With r2SCAN+rVV10, we obtain for VRuSi [F-43m] a volume of 15 Å³ per atom.
Calculations on ordered KI0.5Br0.5 [P4/mmm] with PBE+D3 yield a lowest optical phonon at the zone centre (negative if imaginary) of 32.49 cm⁻¹.
With r2SCAN, we obtain for CsLuC2O6 [C2/c] (-2% uniaxial strain parallel to [100]) an electron effective mass of 1.06 electron masses.
Calculations on Sc2InN3 [P-3m1] with PBE yield a mean electronic relative permittivity of 9.386.
Calculations on CeRhCd2In3 [P-4m2] with LDA yield a magnetic moment of 0.1 μB per atom.
With PET-OMat-S (machine-learned potential), we obtain for TaCrN2 [P-6] (remark: without LO-TO splitting) a highest zone-center phonon of 692 cm⁻¹.
Calculations on TiTaNbC3 [Pm] with MS2 yield a density of states within about 0.4 eV of the Fermi level of 0.311 states/eV per atom.
Calculations on Ge3Hf3N8 [C2] with PBEsol yield a mean distance from the Hf site to its 4 nearest neighbours of 2.084 Å.
With PBE, we obtain for AgCu5Sn2 [Pm] (remark: doubtful) a density of states within about 0.2 eV of the Fermi level of 0.275 states/eV per atom.
With HSEsol, we obtain for a 2D form of Pt3CdSe4 a theoretical smallest direct gap of 1.095 eV.
With PBE, we obtain for TiNbO4 [I-4m2] (+3.6% biaxial strain in the (001) plane) a theoretical band gap of 0.0 eV.
Calculations on α-GeSe [Pnma] with LDA yield a shear modulus (Hill average) of 23.54 GPa, a Young's modulus (Hill average) of 58.76 GPa and a Poisson's ratio (Hill average) of 0.248.